Q: What does r2SCAN+rVV10 give for the (10-10) face of trigonal Cd4(BH4)I7 (P3m1) (remark: perhaps lowered by a distortion)?
A: The surface formation energy is 0.23 J/m².

Task: estimate the DFT-r2SCAN result for the (112) face of orthorhombic Lu2Mn2B7C (Pmc2_1).
Answer: surface formation energy 2.48 J/m²

Task: estimate the DFT-r2SCAN result for the (100) face of orthorhombic MnZrN2 (Pnma).
Answer: surface formation energy 1.48 J/m²

Q: What does r2SCAN+D4 give for the (11-26) surface of r-BN (R3m)?
A: The surface formation energy is 3.25 J/m².

Q: What does DFT-r2SCAN give for the (010) face of orthorhombic Sc2HfSiO4(AsO4)2 (Imma)?
A: The surface formation energy is 0.81 J/m².

Task: estimate the DFT-r2SCAN result for the (1-33) face of triclinic Mg11Cd6Zn12GeSe30 (P1).
Answer: surface formation energy 0.42 J/m²

Task: estimate the DFT-r2SCAN result for the (010) surface of MgMo6Se8 (P-1).
Answer: surface formation energy 0.29 J/m²

Task: estimate the r2SCAN+rVV10 result for the (100) surface of CuVO2(OH)2 (C2/c).
Answer: surface formation energy 0.39 J/m²

Q: What does r2SCAN+rVV10 give for the (100) surface of Mg3CdS4 (Pmn21)?
A: The surface formation energy is 0.70 J/m².

Q: What does DFT-r2SCAN give for the (11-22) face of hexagonal BaPt4Cu (P-6m2)?
A: The surface formation energy is 1.51 J/m².

Task: estimate the r2SCAN+D4 result for the (120) face of orthorhombic Te2SO7 (Pmn2_1).
Answer: surface formation energy 0.45 J/m²

Task: estimate the DFT-r2SCAN result for the (101) face of triclinic Zn15Hf16RuO48 (P1) (remark: may be polar).
Answer: surface formation energy 1.47 J/m²

Task: estimate the r2SCAN+U+rVV10 result for the (001) face of monoclinic Tl4Cu11Sn3O18 (C2/m).
Answer: surface formation energy 0.46 J/m²

Q: What does r2SCAN+rVV10 give for the (31-1) face of monoclinic LiAgF4 (C2/c)?
A: The surface formation energy is 0.47 J/m².

Q: What does DFT-r2SCAN give for the (21-30) face of hexagonal Zr2Sn (P6_3/mmc)?
A: The surface formation energy is 1.51 J/m².

Task: estimate the RPBE result for the (110) surface of NiCu3 (Cmmm) (no spin).
Answer: surface formation energy 1.33 J/m²